## Li2CaTi3Sb2Te3 [R3m]
r2SCAN results
mass per unit volume: 5.11 g cm⁻³
formation energy ΔEcp relative to the most competing phases: 93 meV atom⁻¹
cohesive energy: 3.78 eV/atom
DOS at the Fermi level: 0.12 per eV per atom

## MoMnC(110) surface [P2/m]
r2SCAN results
specific surface energy: 2.13 J/m2

## LaCdBiO [P4/nmm]
r2SCAN results
compression modulus: 58 GPa

## Mg2VO3 [Fddd]
HSE06 results
average volume per atom: 9.5 Å^3/atom

## PbAu2O5 [C2/c]
r2SCAN+rVV10 results
average volume per atom: 12.7 Å^3/atom

## SrB4O7 [P21212]
G0W0 from r2SCAN, before the exciton results
calculated G₀W₀ quasiparticle gap (excitonic effects neglected): 10.80 eV

## Th2HfTaSb2 [Immm]
r2SCAN results
calculated band gap: 0.00 eV

## Th2Fe3Si4 [Cmcm]
r2SCAN results
magnetic moment: 0.00 μ_B/atom

## SmAgUO5 [R3m]
r2SCAN results
mass per unit volume: 7.61 g cm⁻³
formation energy ΔEcp relative to the most competing phases: 70 meV atom⁻¹

## SrAu4S3 [P21/m]
r2SCAN results
calculated band gap: 0.00 eV

## β-PtO2 [Pnnm], NSP calculation
r2SCAN results
formation enthalpy: -0.62 eV/atom
lab value: PtO2 (phase not stated): formation enthalpy = -0.4605 eV/atom

## MgInO2 [I4/mmm]
r2SCAN results
mass per unit volume: 5.06 g cm⁻³
formation energy ΔEcp relative to the most competing phases: 42 meV atom⁻¹
cohesive energy: 4.67 eV/atom

## Ni2TiS4 [Cm]
r2SCAN results
mass per unit volume: 4.34 g cm⁻³
formation energy ΔEcp relative to the most competing phases: 21 meV atom⁻¹
cohesive energy: 4.57 eV/atom

## CaMnO3 [Pnma]
r2SCAN results
G-modulus: 114 GPa
Young's modulus: 288 GPa

## Ag2OF [C2/m]
r2SCAN results
average volume per atom: 14.0 Å^3/atom

## In2SnTe(001) surface [Pmma]
r2SCAN results
E_vac − EF: 3.74 eV